Calculated properties

GGA-PBEsol predicts that a thin film exposing the (110) face of PtTi (about 8 Å thick, with Pd for the outermost Pt) has an electron work function of 4.2 eV. MACE-MPA-0 (machine-learned potential) gives Cu2GeO3 [Cc] a bulk modulus B of 66 GPa. BEEF-vdW gives Mg5Sb(100) surface [#65] (8.9 Å film) (remark: doubtful: the k-mesh, or the interpolation on it, may be too coarse) a D(E) averaged from about 0.2 eV below to about 0.2 eV above EF of 0.431 states/eV per atom. GGA-PBEsol gives ZnTi6As2 [#189] a bulk modulus B of 143 GPa. HSE predicts that a neutral Pd-on-Zr antisite defect (14-fold site) in Pd4Zr3P4 [#71] (33-atom cell) has a D(E) averaged from about 0.4 eV below to about 0.4 eV above EF of 0.282 states/eV per atom. r²SCAN predicts that La3Ag2NiSn3 [P-62m] has a formation energy of -0.6 eV atom⁻¹. r²SCAN predicts that W8Nb2Ta(001) surface [#12] (20.6 Å film) has an electron work function of 3.8 eV. HSE gives the (001) surface of NbV2Ga2 [C2/m] (9.7 Å film) a D(E) averaged from about 0.2 eV below to about 0.2 eV above EF of 0.309 states/eV per atom, a spin polarisation near the Fermi level of 2.88 % and a highest spin moment of any atom of 2.422 Bohr magnetons. r²SCAN predicts that Pd9Nb2Y [#123] has a D(E) averaged from about 0.4 eV below to about 0.4 eV above EF of 0.871 states/eV per atom. HSE gives ordered Sr0.5Ca0.5AgO2 [#2] a direction-averaged hole mass mh (harmonic mean) of 0.782 m_0 and an energy of mixing ΔE_mix (reference states: SrAgO2 and CaAgO2, both in space group C2/m) of 3.091 meV atom⁻¹. vdW-DF2 gives a P atom occupying a N lattice site in NiCN2 [#63] (1 in 16) a highest spin moment of any atom of 1.193 Bohr magnetons. r²SCAN gives a neutral Pd-on-S antisite defect in PdPS [#198] (24-atom cell) a maximum atomic displacement in the host lattice of 0.167 Å. HSE gives ordered Zr0.5Ti0.5O2 [#8] an average volume per atom of 13 Å³/atom. r²SCAN+rVV10 gives Cd substituting for Sn in NiAuSnSb [P3m1] (1 in 9) (remark: doubtful) a substitution energy of 0.1 eV. r²SCAN-L predicts that a vanadium atom occupying a Ti lattice site in MoSi2-type PdTi2 (5.56% V) (remark: doubtful: the average over energy may be far from the value at the Fermi level itself, and can even change the other way) has a D(E) averaged from about 0.4 eV below to about 0.4 eV above EF of 0.815 states/eV per atom. GGA-PBEsol predicts that Ni2Ru4Lu5Y [#139] has a formation energy of -0.4 eV atom⁻¹.